[DFT-PBE] Sn3Ge3Si4 (space group Imm2), +1.5% biaxial strain in the (001) plane, other dimensions held: mean nearest-neighbour distance = 2.538 Å, shortest Ge nearest-neighbour distance = 2.497 Å, longest Ge bond length in the first coordination shell = 2.665 Å
[DFT-PBE] HfWN (space group Cm), +2.25% shear strain between [100] and [001]: mean nearest-neighbour distance = 2.131 Å, shortest W nearest-neighbour distance = 2.092 Å, longest W bond length in the first coordination shell = 2.213 Å